With a collision-limit estimate on ωB97M(2)//PBE0-D3(BJ), we obtain for the gas-phase reaction SnH3(SiH3) → SnH2(SiH3) + H (remark: not checked against measurements) an upper-bound log10 k(p→∞) at 200 °C, with k in s⁻¹ of -17.2, an upper-bound log10 k(p→∞) at 300 °C, with k in s⁻¹ of -11.2 and an upper-bound log10 k(p→∞) at 400 °C, with k in s⁻¹ of -7.0.
With HISS, we obtain for Al on In's site with added H near the interface of amorphous Al2O3 on amorphous In3GaZn2O8 (6.6 Å into the amorphous In3GaZn2O8 from interface 1) (remark: one site in one model; includes a wider rearrangement of the stack; not checked against measurements) a dissociation energy for release of a free H atom, EF = E_VBM of a-In3GaZn2O8 of 8.54 eV.
With HSE06 + Boltzmann transport with a constant mean free path, we obtain for B2RuY [Pnma] (r2SCAN-relaxed structure, b < a < c) (remark: the same calculation in r2SCAN missed its lab check) a 295 K ordinary Hall coeff. (low field, B along a, − for electrons, + for holes) of 3.89 ×10⁻¹⁰ m³/C, an ordinary Hall coefficient R0 at 295 K in a weak field parallel to b (negative for electron-like carriers) of 8.54 ×10⁻¹⁰ m³/C, an ordinary part of the weak-field Hall coefficient at 295 K for H//c (RH < 0 if electron-like) of 4.96 ×10⁻¹⁰ m³/C and an ordinary ⟨RH⟩ (295 K, B → 0, orientation average) of 5.80 ×10⁻¹⁰ m³/C.
Calculations on dissociative ionization of gas-phase PtOF by electron impact to give PtO⁺ + F + 2e⁻ with PBE0-D3(BJ)//ωB97X-D3(BJ) (remark: not checked against measurements; a ground state's spin is unsure) yield a thermodynamic threshold energy at 0 K of 13.69 eV.